Simulation summary

Calculations on inward diffusion of S at the Si-terminated IrSi(011) surface (axes b < a < c, 1.3 S atoms/nm², from its most stable site up to 2.15 Å deep to that 2.15 to 4.3 Å deep) with RPBE + harmonic transition-state theory on rescaled rev-vdW-DF2 geometries and vibrations (remark: not checked against measurements; metastable, as a structure with a displaced host atom lies over 1 eV lower; a whole plane shifted sideways, so it may depend on the slab's size) yield a log10 k (k in s⁻¹) at 200 °C of -0.3, a log10 k (k in s⁻¹) at 300 °C of 2.1 and a log10 k (k in s⁻¹) at 400 °C of 3.8. With rev-vdW-DF2 + harmonic transition-state theory, we obtain for outward diffusion of H at the Mo(111) surface (the most weakly bound atom of an adsorbed layer of 15.5 H atoms/nm² (8 per cell), with the others left on the surface, from its most stable site up to 2.15 Å deep to that on the surface, no tunneling) (remark: not checked against measurements; a lower route may have been missed; rough, as the saddle is mainly a motion of other atoms) a log10 k (k in s⁻¹) at 200 °C of 11.4, a log10 k (k in s⁻¹) at 300 °C of 11.7 and a log10 k (k in s⁻¹) at 400 °C of 11.9. With BEEF-vdW + harmonic transition-state theory on rescaled rev-vdW-DF2 geometries and vibrations, we obtain for C diffusion in Ru toward the stepped (101̄5) surface (1.0 C/nm², most stable site at 2.15–4.3 Å depth → most stable site at depth ≤ 2.15 Å) (remark: the same calculation in rev-vdW-DF2 missed its lab check) a log10 k (k in s⁻¹) at 200 °C of -3.1, a log10 k (k in s⁻¹) at 300 °C of -0.3 and a log10 k (k in s⁻¹) at 400 °C of 1.7. Calculations on N in-diffusion at the Al-terminated (110) surface of γ-TiAl (indices of the four-atom cell, the most weakly bound atom of an adsorbed layer of 4.4 N atoms/nm² (3 per cell), with the others left on the surface, from its most stable site on the surface to that up to 2.15 Å deep) with BEEF-vdW + harmonic transition-state theory on rescaled rev-vdW-DF2 geometries and vibrations (remark: not checked against measurements; the shallow and deep sites lie at nearly one depth) yield a log10 k (k in s⁻¹) at 200 °C of 3.8, a log10 k (k in s⁻¹) at 300 °C of 5.5 and a log10 k (k in s⁻¹) at 400 °C of 6.6. Calculations on the reaction Al-O + H2 → Al-H + H-O of one molecule with one Al-O bond in amorphous phase of Zr₂Al₂O₇ (one representative bond, r = 2.08 Å, attacked atom Al (neighbors O ×5), leaving atom O (neighbors Al ×2, Zr ×2, angles to the bond 91°/94°/109°)) with transition-state theory on r2SCAN+rVV10 (remark: not checked against measurements; a learned potential made the glass; other bonds change too; may be several orders of magnitude too high; the search is unsure in glasses with a metal; a higher saddle may lie on the way; no tunnelling or back reaction) yield a lg k at 25 °C (rate constant k in s⁻¹, reactant molecule already beside the bond) of -3.9 and a decadic logarithm of the rate in s⁻¹, normalised per bond, with the dissolved molecules in equilibrium with 1 bar of gas at 25 °C of -29.2. Calculations on inward hopping of O at the Pt (111) facet (weakest-bound of 7 O adatoms per supercell (14.8 atoms/nm²), from its preferred subsurface site in the top 2.15 Å to its preferred site 2.15 to 4.3 Å below the surface, others still adsorbed) with BEEF-vdW + harmonic transition-state theory on rescaled rev-vdW-DF2 geometries and vibrations (remark: not checked against measurements; a host atom moved far off its site; metastable, as a structure with a displaced host atom lies lower; the saddle leads to a state with a displaced host atom) yield a log10 k (k in s⁻¹) at 200 °C of -3.6, a log10 k (k in s⁻¹) at 300 °C of -0.7 and a log10 k (k in s⁻¹) at 400 °C of 1.4. With BEEF-vdW + harmonic transition-state theory on rescaled rev-vdW-DF2 geometries and vibrations, we obtain for inward hopping of S at the Ta (110) facet (1.6 S nm⁻², initial state: lowest-energy site ≤ 2.15 Å deep, final state: lowest-energy site 2.15–4.3 Å deep) (remark: not checked against measurements; a host atom moved far off its site; the saddle leads to a state with a displaced host atom) a log10 k (k in s⁻¹) at 200 °C of -7.4, a log10 k (k in s⁻¹) at 300 °C of -3.8 and a log10 k (k in s⁻¹) at 400 °C of -1.4. Calculations on the reaction Al-O + NH3 → Al-NH2 + H-O of one molecule with one Al-O bond in amorphous phase of LaAlO₃ (one typical bond, r(Al–O) = 1.79 Å, CN(attacked Al) = 4 O, CN(leaving O) = 2 Al + 1 La, θ at O = 93°, 126° relative to the bond) with transition-state theory on r2SCAN+rVV10 (remark: not checked against measurements; a learned potential made the glass; other bonds change too; may be several orders of magnitude too high; the search is unsure in glasses with a metal; includes the molecule's move from another atom, where it may react more easily; the attacked bond doesn't fully break; no tunnelling or back reaction) yield a lg k at 25 °C (rate constant k in s⁻¹, reactant molecule already beside the bond) of -5.5. Calculations on inward hopping of B at the Rh (100) facet (B at 1.7 at./nm², from its strongest binding site on the surface to its strongest within 2.15 Å below it) with r2SCAN+rVV10 + harmonic transition-state theory on rescaled rev-vdW-DF2 geometries and vibrations (remark: not checked against measurements) yield a log10 k (k in s⁻¹) at 200 °C of -1.7, a log10 k (k in s⁻¹) at 300 °C of 0.9 and a log10 k (k in s⁻¹) at 400 °C of 2.7. Calculations on outward S diffusion at NiSi₂(111) (Si-terminated) (2.0 S/nm², subsurface (≤ 2.58 Å deep) → surface, most stable site of each) with rev-vdW-DF2 + harmonic transition-state theory (remark: not checked against measurements; a host atom moved far off its site; metastable, as a structure with a displaced host atom lies lower; the saddle leads to a state with a displaced host atom) yield a log10 k (k in s⁻¹) at 200 °C of 12.1, a log10 k (k in s⁻¹) at 300 °C of 12.3 and a log10 k (k in s⁻¹) at 400 °C of 12.4. Calculations on outward O diffusion at ZrSi₂(021) (Si-terminated) (axes c < a < b, the most weakly bound atom of an adsorbed layer of 4.9 O atoms/nm² (3 per cell), with the others left on the surface, from its most stable site up to 2.58 Å deep to that on the surface) with RPBE + harmonic transition-state theory on rescaled rev-vdW-DF2 geometries and vibrations (remark: not checked against measurements) yield a log10 k (k in s⁻¹) at 200 °C of 5.8, a log10 k (k in s⁻¹) at 300 °C of 7.1 and a log10 k (k in s⁻¹) at 400 °C of 7.9. With r2SCAN+rVV10 + harmonic transition-state theory on rescaled rev-vdW-DF2 geometries and vibrations, we obtain for diffusion of subsurface N toward the Si/Ti-terminated TiSi(210) surface (axes b < c < a, 1.0 N atoms/nm², from its most stable site 2.15 to 4.3 Å deep to that up to 2.15 Å deep) (remark: not checked against measurements) a log10 k (k in s⁻¹) at 200 °C of 4.3, a log10 k (k in s⁻¹) at 300 °C of 5.8 and a log10 k (k in s⁻¹) at 400 °C of 6.8.